DFT results

Conduction-band electrons in LaF$_3$ (lanthanum fluoride) (Pmmn, #59) was studied in r2SCAN with spin–orbit coupling (remark: The electrons are so heavy that they may hop rather than move in bands, which the calculation assumes), where its thermopower S with 1e+18 carriers/cm³ at 900 K equals -883 μV/K, its thermopower S with 1e+19 carriers/cm³ at 900 K equals -684 μV/K, its thermopower S with 1e+20 carriers/cm³ at 900 K equals -486 μV/K and its thermopower S with 1e+21 carriers/cm³ at 900 K equals -289 μV/K.